{"compound": "Co₄Hf₈As₃P", "space_group": "Cm", "method": "r2SCAN+rVV10", "density of states within about 0.4 eV of the Fermi level [states/eV per atom]": 0.624}
{"compound": "In₂Ba₃O₆", "space_group": "I4/mmm", "system": "under biaxial strain of -1.6% in the (001) plane", "method": "SCAN0", "onset of strong absorption (10 per μm) [eV]": 4.087, "refractive index at 589 nm": 1.927, "extinction coefficient at 589 nm": 0.000, "refractive index at 193 nm": 2.212, "extinction coefficient at 193 nm": 0.314}
{"compound": "AlMn₃Ta₂", "space_group": "Cmmm", "system": "under biaxial strain of -1.2% in the (001) plane", "method": "MACE-MPA-0 (machine-learned potential)", "volume [Å³/atom]": 13.7}
{"compound": "K2PbMnV2O8", "space_group": "P-3m1", "method": "DD-RSH-CAM", "computed band gap [eV]": 6.02}
{"compound": "CaYSe2", "space_group": "Imma", "method": "PET-OMat-S (machine-learned potential)", "volume [Å³/atom]": 24.9}
{"compound": "Co7Pb", "space_group": "I4/mmm", "method": "r²SCAN", "remark": "doubtful", "elastic constant C44 [GPa]": 100.4, "Poisson's ratio (Hill average)": 0.303, "longitudinal speed of sound in a polycrystal [km/s]": 4.906, "transverse speed of sound in a polycrystal [km/s]": 2.608, "elastic Debye temperature [K]": 374.0}
{"compound": "RbCoO6I", "space_group": "P312", "method": "MACE-MPA-0 (machine-learned potential)", "lowest optical phonon at the zone centre (negative if imaginary) [cm⁻¹]": 59.78}
{"compound": "sodium hydroselenide", "space_group": "P2₁/m", "method": "HSE06", "elastic Debye temperature [K]": 194.7}
{"compound": "NpPt", "space_group": "Cmcm", "system": "+3% biaxial strain in the (001) plane", "method": "optB88-vdW+SOC", "magnetic moment [μB/atom]": 1.71}
{"compound": "SnS2", "space_group": "P-6m2", "method": "rev-vdW-DF2", "median energy of the optical transitions [eV]": 4.793}
{"compound": "VCu₂Te₃Se", "space_group": "Cm", "method": "rev-vdW-DF2", "formation energy [eV/atom]": -0.18}
{"compound": "YPdGa", "space_group": "P-62m", "system": "-1.6% biaxial strain in the (0001) plane", "method": "r²SCAN", "mean in-plane stress, positive in tension [GPa]": -2.373}
{"compound": "Cu3Al", "space_group": "P63/mmc", "system": "-2.25% biaxial strain in the (10-10) plane", "method": "EAM (force field)", "energy relative to the unstrained cell [meV/atom]": 11.53, "mean in-plane stress, positive in tension [GPa]": -7.133}
{"compound": "FeCu₄Si₂S₇", "space_group": "C2", "method": "MACE-MPA-0 (machine-learned potential)", "remark": "not the ground state", "shear modulus (Hill average) [GPa]": 30.55, "Young's modulus (Hill average) [GPa]": 80.81, "Poisson's ratio (Hill average)": 0.323, "longitudinal speed of sound in a polycrystal [km/s]": 5.485, "transverse speed of sound in a polycrystal [km/s]": 2.807, "elastic Debye temperature [K]": 356.8}
{"compound": "cubic potassium niobium oxide", "system": "uniaxial strain ε = -0.5% along [001]", "method": "GGA-PBEsol", "computed band gap [eV]": 1.51}
{"compound": "TaZrScO₆", "space_group": "P-31c", "method": "SevenNet-0 (machine-learned potential)", "shear modulus (Hill average) [GPa]": 71.03, "Young's modulus (Hill average) [GPa]": 184.4, "elastic constant C11 [GPa]": 299.0, "elastic constant C12 [GPa]": 143.6, "elastic constant C13 [GPa]": 103.8, "elastic constant C33 [GPa]": 161.3}
{"compound": "NiPtSr₂O₆", "space_group": "R-3", "system": "biaxially strained by -1.5% in the (11-20) plane, cell otherwise fixed", "method": "SevenNet-l3i5 (machine-learned potential)", "energy relative to the unstrained cell [meV/atom]": 5.005, "mean in-plane stress, positive in tension [GPa]": -4.270}
{"compound": "Hf₂LaNaO₆", "space_group": "R3", "method": "r²SCAN", "computed band gap [eV]": 4.68}
{"compound": "InB₄Sb₅", "space_group": "Imm2", "method": "GGA-PBEsol", "volume [Å³/atom]": 20.1}
{"compound": "SbGaO₃", "space_group": "R3m", "method": "HSE06", "computed band gap [eV]": 3.98}
{"compound": "Cs2SiF6", "space_group": "Fm-3m", "method": "LDA", "computed band gap [eV]": 6.69}
{"compound": "CdBaAsF", "space_group": "P4/nmm", "system": "uniaxial [001] strain of +1.5%, laterally clamped", "method": "GGA-PBEsol", "mean distance to the nearest neighbour [Å]": 2.713, "shortest distance from Ba to its first shell of neighbours [Å]": 2.650, "longest distance from Ba to its first shell of neighbours [Å]": 2.650}
{"compound": "AlRh₂W", "space_group": "P4/mmm", "method": "HSE06", "elastic constant C13 [GPa]": 180.2, "elastic constant C33 [GPa]": 423.3, "elastic constant C44 [GPa]": 183.4, "Poisson's ratio (Hill average)": 0.253, "longitudinal speed of sound in a polycrystal [km/s]": 6.229, "transverse speed of sound in a polycrystal [km/s]": 3.584}
{"compound": "C₄H₃P₃", "space_group": "Pc", "method": "LDA", "remark": "doubtful", "electron effective mass [m_e]": 0.98}